intragranular diffusion of N in bulk Cu
functional: PBEsol
remark: the same calculation in r2SCAN missed its lab check
migration energy of the N interstitial: 1.08 eV